First-principles data

We ran PET-MAD-S 1.6 (machine-learned potential) on WMo2N3 in P-3m1 (+0.8% biaxial strain in the (0001) plane) and found that its mean atomic volume is 10 Å3/atom.
We ran MACE-MPA-0 (machine-learned potential) on CuZn6O7 in Imm2 and found that its mean atomic volume is 12 Å3/atom.
We ran DFT (PBEsol) on Ta2O5 in Cmmm (+0.5% biaxial strain in the (001) plane) and found that its distance from Ta to its farthest first-shell neighbor is 2.206 angstrom and its out-of-plane strain normal to (001) is -0.054 %.
When NbRuCoAl in P4mm is calculated with DFT (PBEsol), the ΘD (elastic) is 425.4 K.
When unstrained AlP (zincblende, F-43m) is measured, the static permittivity is 9.9. When zinc-blende AlP (-1% biaxial strain in the (001) plane) is calculated with DFT (PBEsol), the static dielectric constant is 10.
When a two-dimensional structure of SnO is calculated with DFT-LDA, the lowest zone-center optical phonon frequency (negative if imaginary) is 95.29 cm^-1.
In experiments on unstrained CaAu5 (AuBe5 type, F-43m), the band gap is 0 eV (a metal, no gap). When CaAu₅ in F4̄3m (-2% biaxial strain in the (111) plane) is calculated with vdW-DF, the theoretical band gap is 0.0 eV.
We ran DFT (PBE) on Ag3Zn3Sn2 in Pmm2 and found that its ΔEf is 0.1 eV/atom.